- Ba2SnTiO6 in Fm-3m, -2% biaxial strain in the (001) plane: PET-OMat-S+D3(BJ) (machine-learned potential) frequency of the lowest Γ-point optical mode (negative values denote imaginary frequencies) 108.3 cm-1
- wurtzite AlSb: PET-MAD-S 1.6 (machine-learned potential) frequency of the lowest Γ-point optical mode (negative values denote imaginary frequencies) 47.54 cm-1
- tetragonal BiOBr, [100] axis strained uniaxially by +1.5%: optB88-vdW frequency of the lowest Γ-point optical mode (negative values denote imaginary frequencies) 49.47 cm-1
- Y2ScGaN4 in I4/mmm: SevenNet-l3i5 (machine-learned potential) frequency of the lowest Γ-point optical mode (negative values denote imaginary frequencies) -182.2 cm-1
- Li3PS4 in I-42m: PET-OMAD-S (machine-learned potential) frequency of the lowest Γ-point optical mode (negative values denote imaginary frequencies) 96.95 cm-1
- monoclinic Sr₂ScTaO₆ in #15, +1.5% (001) biaxial strain: MACE-MPA-0 (machine-learned potential) frequency of the lowest Γ-point optical mode (negative values denote imaginary frequencies) -59.49 cm-1
- trigonal SnSi₁₁ in #156: SevenNet-l3i5 (machine-learned potential) frequency of the lowest Γ-point optical mode (negative values denote imaginary frequencies) 51.55 cm-1
- trigonal HgZrNSb in #156: PET-MAD-S 1.6 (machine-learned potential) (remark: doubtful: it relaxed to a cell whose proportions differ from the given one's by over 8%) frequency of the lowest Γ-point optical mode (negative values denote imaginary frequencies) 32.85 cm-1
- rhombohedral AgCuCl₂ in #166: PET-OMat-S (machine-learned potential) frequency of the lowest Γ-point optical mode (negative values denote imaginary frequencies) -45.49 cm-1
- tetragonal ordered In₀.₅Ga₀.₅Te in #140, [001] axis strained uniaxially by +2.4%: PBE frequency of the lowest Γ-point optical mode (negative values denote imaginary frequencies) -51.33 cm-1
- cubic CoPtAl₂ in #225: PBE frequency of the lowest Γ-point optical mode (negative values denote imaginary frequencies) 161.4 cm-1
- orthorhombic MnCoPt₆ in #25: MACE-MPA-0 (machine-learned potential) frequency of the lowest Γ-point optical mode (negative values denote imaginary frequencies) 61.25 cm-1
- CuAl in Fd-3m: MACE-MPA-0 (machine-learned potential) frequency of the lowest Γ-point optical mode (negative values denote imaginary frequencies) 110.7 cm-1
- orthorhombic tridymite (SiO2) in C2221, +2.4% biaxial strain in the (001) plane: PBE frequency of the lowest Γ-point optical mode (negative values denote imaginary frequencies) 39.36 cm-1, direction-averaged optical dielectric constant 2.139, orientationally averaged refractive index in the long-wavelength limit 1.463; vs observed: unstrained SiO2 (amorphous, vitreous silica): refractive index 1.45; unstrained SiO2 (α-quartz, P3121): electronic permittivity 2.4
- rock-salt ScN in Fm-3m, +2.25% shear strain between [110] and [001]: r²SCAN frequency of the lowest Γ-point optical mode (negative values denote imaginary frequencies) 301.2 cm-1
- GaAl4PAs4 in R3m, -2% biaxial strain in the (0001) plane: r²SCAN frequency of the lowest Γ-point optical mode (negative values denote imaginary frequencies) 51.97 cm-1
- cubic HgV₂S₄ in #227: MACE-MPA-0 (machine-learned potential) frequency of the lowest Γ-point optical mode (negative values denote imaginary frequencies) -48.74 cm-1
- monoclinic ordered ScMg₀.₅Cd₀.₅InO₄ in #6: MACE-MPA-0 (machine-learned potential) frequency of the lowest Γ-point optical mode (negative values denote imaginary frequencies) 61.88 cm-1
- monoclinic Hf₅SnN₆ in #12: PET-OMat-S (machine-learned potential) frequency of the lowest Γ-point optical mode (negative values denote imaginary frequencies) 75.48 cm-1
- monoclinic ScAlGa₂O₆ in #8: MACE-MPA-0 (machine-learned potential) frequency of the lowest Γ-point optical mode (negative values denote imaginary frequencies) 91.68 cm-1
- orthorhombic ordered Ta₁.₅Nb₁.₅In in #25: MACE-MPA-0 (machine-learned potential) frequency of the lowest Γ-point optical mode (negative values denote imaginary frequencies) 32.20 cm-1
- tetragonal Tl₂Na₂PBr in #99: PBE frequency of the lowest Γ-point optical mode (negative values denote imaginary frequencies) -58.16 cm-1
- cuprite Cu₂O, [111] axis strained uniaxially by +3%: PBEsol frequency of the lowest Γ-point optical mode (negative values denote imaginary frequencies) 60.76 cm-1
- trigonal ordered Hg₀.₅Zn₀.₅S₀.₅Se₀.₅ in #156: LDA frequency of the lowest Γ-point optical mode (negative values denote imaginary frequencies) 18.37 cm-1
- ZrTaMo2Si4 in Pmm2: PET-OMat-S (machine-learned potential) frequency of the lowest Γ-point optical mode (negative values denote imaginary frequencies) -52.16 cm-1
- Rb2S3 in Cmc21, on the lattice of Cs2S3: PET-MAD-S 1.6 (machine-learned potential) frequency of the lowest Γ-point optical mode (negative values denote imaginary frequencies) 35.00 cm-1
- rhombohedral LiBe₂BO₃F₂ in #155: SevenNet-l3i5 (machine-learned potential) frequency of the lowest Γ-point optical mode (negative values denote imaginary frequencies) -260.9 cm-1
- trigonal ordered AlAs₀.₅Sb₀.₅ in #156, (0001) biaxial strain, ε_∥ = -3%, ε_⊥ = 0: PBEsol frequency of the lowest Γ-point optical mode (negative values denote imaginary frequencies) 30.87 cm-1
- 1T-SnSe₂, +1.5% shear deformation between [11̄00] and [112̄0]: PBE+D3(BJ) frequency of the lowest Γ-point optical mode (negative values denote imaginary frequencies) 122.7 cm-1
- orthorhombic SnHfO₄ in #65, keeping the SnGeO₄ lattice: PET-OMat-S+D3(BJ) (machine-learned potential) frequency of the lowest Γ-point optical mode (negative values denote imaginary frequencies) -162.2 cm-1
- ZrC in P63/mmc, at 15 GPa: PET-OMat-S (machine-learned potential) frequency of the lowest Γ-point optical mode (negative values denote imaginary frequencies) 220.4 cm-1
- Sn₂ZnO₃, nanosheet: PBE frequency of the lowest Γ-point optical mode (negative values denote imaginary frequencies) 34.65 cm-1